Computed values

- Cu₂Ga₂Al (P3̄m1): PET-OMat-S (machine-learned potential) arithmetic mean of the Voigt and Reuss shear moduli 19.83 GPa, isotropic Young's modulus in the Voigt–Reuss–Hill (VRH) scheme 55.02 GPa, C11 117.3 GPa, C12 72.05 GPa, C13 51.65 GPa, C33 148.4 GPa
- In₃Ga₅Se₅S₃ (P3m1): MACE-MPA-0+D3(BJ) (machine-learned potential) arithmetic mean of the Voigt and Reuss shear moduli 20.11 GPa, isotropic Young's modulus in the Voigt–Reuss–Hill (VRH) scheme 50.28 GPa, C11 81.04 GPa, C12 27.21 GPa, C13 10.55 GPa, C33 54.07 GPa
- YScCu (I4mm): SevenNet-l3i5 (machine-learned potential) arithmetic mean of the Voigt and Reuss shear moduli 18.98 GPa, isotropic Young's modulus in the Voigt–Reuss–Hill (VRH) scheme 50.88 GPa, C11 91.47 GPa, C12 29.55 GPa, C13 40.94 GPa, C33 72.67 GPa
- In₂TlAl₂Sb₅ (Imm2): PET-OMat-S (machine-learned potential) arithmetic mean of the Voigt and Reuss shear moduli 20.52 GPa, isotropic Young's modulus in the Voigt–Reuss–Hill (VRH) scheme 52.53 GPa, VRH Poisson's ratio 0.280, polycrystalline longitudinal sound velocity 3.555 km/s, vt (polycrystal) 1.965 km/s, Debye temperature from elastic constants 200.7 K